{"formula": "WTe2 (tungsten ditelluride)", "sg": "P63/mmc, no. 194", "observed": "WTe2 (Pmn21): formation enthalpy = -38 kJ/mol, or -0.131 eV/atom (single crystal, 298.15 K, fluorine combustion calorimetry)", "xc": "rev-vdW-DF2", "E_form [eV per atom]": 0.1}
{"formula": "Sn2MgPbSeS3", "sg": "Cm, no. 8", "xc": "PET-OMat-S (machine-learned potential)", "E_form [eV per atom]": -0.7}
{"formula": "Ca3As2 (calcium arsenide)", "sg": "P63/mmc, no. 194", "xc": "PBEsol", "E_form [eV per atom]": -1.0}
{"formula": "HfPt2SSe5", "sg": "P3m1", "xc": "HSE06", "remark": "doubtful: it includes the strain energy of another functional's geometry", "E_form [eV per atom]": -0.8}